HSE06+SOC predicts that the junction between gallium arsenide and In₀.₅Al₀.₅As, (001) orientation, at the in-plane lattice constant of In₀.₃₇₅Al₀.₆₂₅As has a conduction band lineup (In₀.₅Al₀.₅As measured from GaAs) of 0.242 eV, a valence band lineup (GaAs measured from In₀.₅Al₀.₅As) of 0.370 eV, a calculated band gap E_g of GaAs of 0.856 eV and a calculated band gap E_g of In₀.₅Al₀.₅As of 1.47 eV.
a dielectric-dependent hybrid+SOC predicts that the junction between silver niobate and BiAl₀.₂₅Sc₀.₇₅O₃, (001) orientation, at the in-plane lattice constant of AgNbO₃ (remark: this method failed a lab check: barrier for electrons) has a conduction band lineup (BiAl₀.₂₅Sc₀.₇₅O₃ measured from AgNbO₃) of 1.15 eV.
HSE06+SOC gives the junction between zinc oxide and Mg₀.₁₂₅Cd₀.₁₂₅Zn₀.₇₅O, (101̄0) orientation, at the in-plane lattice constant of In₀.₁₂₅Ga₀.₈₇₅N a conduction band lineup (Mg₀.₁₂₅Cd₀.₁₂₅Zn₀.₇₅O measured from ZnO) of -0.114 eV, a calculated band gap E_g of ZnO of 2.45 eV and a calculated band gap E_g of Mg₀.₁₂₅Cd₀.₁₂₅Zn₀.₇₅O of 2.41 eV.
HSE06+SOC predicts that the junction between Si₀.₁₈₇₅Ge₀.₈₁₂₅ and Si₀.₅Ge₀.₅, (001) orientation, at the in-plane lattice constant of Si₀.₅Ge₀.₅ has a conduction band lineup (Si₀.₅Ge₀.₅ measured from Si₀.₁₈₇₅Ge₀.₈₁₂₅) of -0.173 eV, a valence band lineup (Si₀.₁₈₇₅Ge₀.₈₁₂₅ measured from Si₀.₅Ge₀.₅) of 0.329 eV, a calculated band gap E_g of Si₀.₁₈₇₅Ge₀.₈₁₂₅ of 0.812 eV and a calculated band gap E_g of Si₀.₅Ge₀.₅ of 0.968 eV.
HSE06+SOC gives the junction between Al₀.₂₅Ga₀.₇₅As₀.₆₈₇₅P₀.₃₁₂₅ and gallium arsenide, (001) orientation, at the in-plane lattice constant of GaAs a conduction band lineup (GaAs measured from Al₀.₂₅Ga₀.₇₅As₀.₆₈₇₅P₀.₃₁₂₅) of -0.319 eV, a valence band lineup (Al₀.₂₅Ga₀.₇₅As₀.₆₈₇₅P₀.₃₁₂₅ measured from GaAs) of -0.232 eV, a calculated band gap E_g of Al₀.₂₅Ga₀.₇₅As₀.₆₈₇₅P₀.₃₁₂₅ of 1.86 eV and a calculated band gap E_g of GaAs of 1.30 eV.
HSE06+SOC gives the junction between aluminum phosphide and Al₀.₁₈₇₅Ga₀.₈₁₂₅As₀.₁₂₅P₀.₈₇₅, (001) orientation, at the in-plane lattice constant of GaAs a conduction band lineup (Al₀.₁₈₇₅Ga₀.₈₁₂₅As₀.₁₂₅P₀.₈₇₅ measured from AlP) of 0.363 eV, a valence band lineup (AlP measured from Al₀.₁₈₇₅Ga₀.₈₁₂₅As₀.₁₂₅P₀.₈₇₅) of -0.556 eV, a calculated band gap E_g of AlP of 1.89 eV and a calculated band gap E_g of Al₀.₁₈₇₅Ga₀.₈₁₂₅As₀.₁₂₅P₀.₈₇₅ of 1.69 eV.
HSE06+SOC predicts that the junction between In₀.₁₈₇₅Al₀.₈₁₂₅P and gallium arsenide, (001) orientation, at the in-plane lattice constant of GaAs has a conduction band lineup (GaAs measured from In₀.₁₈₇₅Al₀.₈₁₂₅P) of 0.140 eV, a valence band lineup (In₀.₁₈₇₅Al₀.₈₁₂₅P measured from GaAs) of -0.874 eV, a calculated band gap E_g of In₀.₁₈₇₅Al₀.₈₁₂₅P of 2.04 eV and a calculated band gap E_g of GaAs of 1.30 eV.
HSE06+SOC gives the junction between gallium arsenide and GaAs₀.₃₇₅P₀.₆₂₅, (001) orientation, at the in-plane lattice constant of GaAs₀.₅P₀.₅ a conduction band lineup (GaAs₀.₃₇₅P₀.₆₂₅ measured from GaAs) of 0.206 eV, a valence band lineup (GaAs measured from GaAs₀.₃₇₅P₀.₆₂₅) of 0.364 eV, a calculated band gap E_g of GaAs of 1.41 eV and a calculated band gap E_g of GaAs₀.₃₇₅P₀.₆₂₅ of 1.98 eV.
HSE06+SOC gives the junction between gallium nitride and Al₀.₃₇₅Ga₀.₆₂₅N, (101̄0) orientation, at the in-plane lattice constant of ZnO a conduction band lineup (Al₀.₃₇₅Ga₀.₆₂₅N measured from GaN) of 0.353 eV, a calculated band gap E_g of GaN of 3.05 eV and a calculated band gap E_g of Al₀.₃₇₅Ga₀.₆₂₅N of 3.63 eV.
HSE06+SOC predicts that Al0.125Ga0.875N/GaN on GaN(0001) has a conduction band lineup (GaN measured from Al₀.₁₂₅Ga₀.₈₇₅N) of -0.128 eV, a calculated band gap E_g of Al₀.₁₂₅Ga₀.₈₇₅N of 3.47 eV and a calculated band gap E_g of GaN of 3.22 eV.
HSE06+SOC gives the junction between GaAs₀.₈₁₂₅Sb₀.₁₈₇₅ and gallium arsenide, (001) orientation, at the in-plane lattice constant of GaAs a conduction band lineup (GaAs measured from GaAs₀.₈₁₂₅Sb₀.₁₈₇₅) of 0.00998 eV, a valence band lineup (GaAs₀.₈₁₂₅Sb₀.₁₈₇₅ measured from GaAs) of 0.305 eV, a calculated band gap E_g of GaAs₀.₈₁₂₅Sb₀.₁₈₇₅ of 0.989 eV and a calculated band gap E_g of GaAs of 1.30 eV.
HSE06+SOC predicts that Hg0.5625Zn0.3125Mg0.125Se/CdS on InP(001) has a conduction band lineup (CdS measured from Hg₀.₅₆₂₅Zn₀.₃₁₂₅Mg₀.₁₂₅Se) of 0.507 eV, a valence band lineup (Hg₀.₅₆₂₅Zn₀.₃₁₂₅Mg₀.₁₂₅Se measured from CdS) of 0.786 eV, a calculated band gap E_g of Hg₀.₅₆₂₅Zn₀.₃₁₂₅Mg₀.₁₂₅Se of 0.799 eV and a calculated band gap E_g of CdS of 2.09 eV.
a dielectric-dependent hybrid+SOC gives CaHfO3/SrSnO3 on GdScO3(001) (remark: this method failed a lab check: barrier for electrons) a conduction band lineup (SrSnO₃ measured from CaHfO₃) of -2.59 eV.
HSE06+SOC predicts that the junction between In₀.₅Ga₀.₅P and In₀.₃₇₅Al₀.₅Ga₀.₁₂₅P, (001) orientation, at the in-plane lattice constant of GaAs has a conduction band lineup (In₀.₃₇₅Al₀.₅Ga₀.₁₂₅P measured from In₀.₅Ga₀.₅P) of -0.0617 eV, a valence band lineup (In₀.₅Ga₀.₅P measured from In₀.₃₇₅Al₀.₅Ga₀.₁₂₅P) of 0.248 eV, a calculated band gap E_g of In₀.₅Ga₀.₅P of 1.94 eV and a calculated band gap E_g of In₀.₃₇₅Al₀.₅Ga₀.₁₂₅P of 2.13 eV.
a dielectric-dependent hybrid+SOC predicts that the junction between β-Al₀.₂₅In₀.₂₅Ga₁.₅O₃ and β-Al₀.₂₅In₀.₅Ga₁.₂₅O₃, (010) orientation, at the in-plane lattice constant of β-Al₀.₂₅In₀.₂₅Ga₁.₅O₃ has a conduction band lineup (β-Al₀.₂₅In₀.₅Ga₁.₂₅O₃ measured from β-Al₀.₂₅In₀.₂₅Ga₁.₅O₃) of -0.263 eV, a calculated band gap E_g of β-Al₀.₂₅In₀.₂₅Ga₁.₅O₃ of 4.94 eV and a calculated band gap E_g of β-Al₀.₂₅In₀.₅Ga₁.₂₅O₃ of 4.57 eV.
a dielectric-dependent hybrid+SOC gives the junction between barium stannate and lead hafnate, (001) orientation, at the in-plane lattice constant of PbHfO₃ (remark: this method failed a lab check: barrier for electrons) a conduction band lineup (PbHfO₃ measured from BaSnO₃) of 1.52 eV.